- GaRu4Ti5 (P4/mmm, No. 123), Al substituting for Ga, 1-in-4 replacement: r²SCAN-L electronic DOS in a window of about ±0.4 eV centered on the Fermi energy 0.597 states/eV per atom
- Ta6Ti3ZrSi8 (P1, No. 1): MACE-MPA-0 (machine-learned potential) bulk modulus B0 190 GPa